Compound; Symmetry; Case; Functional; Result; lab value
Ti2ZrN3; C2/m, no. 12; -; r²SCAN; atomic volume 10.5 A^3/atom; -
rock-salt TiN; Fm-3m; (001) surface, 8.4 Å film; r²SCAN; workfunction 2.61 eV; TiN (Fm-3m): work function = 4.7 eV
(1 0 0)-oriented D023-Ga3Zr surface; -; 8.0 Å film; GGA-PBE; surface formation energy 1.25 J m⁻²; -
GaInAsSb; R3m, no. 160; substitutional Hg on the In site (Hg_In), 1 in 7; GGA-PBE; substitution energy 0.97 eV; -